Crystal & Symmetry & Case & Functional & Result \\
\hline
tetragonal SrNa2TeI2 & P4/nmm & - & r2SCAN+rVV10 & holes' least distance to the next band, among the states near their edge 0.00 eV; hole mass in the lightest direction 0.47 mₑ; distance from the holes' edge to the other spin's 0.00 eV; holes' distance to the next band at their edge 0.00 eV \\
hexagonal HfY2GeN2 & P63/mmc & - & r²SCAN & bulk modulus 147 GPa \\
orthorhombic Cu4Hf8CsSi8P4Se4Br & Cmmm & - & r2SCAN+rVV10 & computed band gap 0.00 eV \\
tetragonal V2Nb4CrSiO20 & P-4 & - & r²SCAN & magnetic moment 0.00 μB per atom \\
monoclinic Sn2Cu5V & Pm & - & HSE & density 8.37 g/cm³; energy above competing phases 57 meV/atom \\
Ba3CaBe4(CN2)2N4 & P4/nbm & - & r²SCAN & volume 13.6 Å³ per atom \\
trigonal BiYAsI3 & P3 & - & r2SCAN+rVV10 & magnetic moment 0.00 μB per atom \\
La2O3 & C2/m & - & r²SCAN & magnetic moment 0.00 μB per atom \\
cubic Al7Cu24Sc & Fm-3m & - & r²SCAN & magnetic moment 0.00 μB per atom \\
rhombohedral Al5Ni2Fe3 & R-3m & - & r²SCAN & volume 11.9 Å³ per atom \\
cubic HfTh3O8 & Pm-3m & - & r²SCAN & computed band gap 3.77 eV \\
triclinic Hg3Cu14Si7Se24 & P1 & - & r2SCANh & magnetic moment 0.00 μB per atom \\
tetragonal AlPSeS3 & P-4 & (110) facet & r2SCAN+rVV10 & semilocal ionisation energy 6.85 eV; semilocal electron affinity 4.76 eV \\
rhombohedral beryllium monosulfide (BeS) & R3m & - & HSE06+D3 & computed least direct gap 5.72 eV; energy above competing phases -1212 meV/atom \\
triclinic Mo4Cs5SbO16 & P-1 & - & r²SCAN & bulk modulus 23 GPa \\
cubic Sn7Co16Fe8Si & Fm-3m & - & r²SCAN & volume 13.0 Å³ per atom \\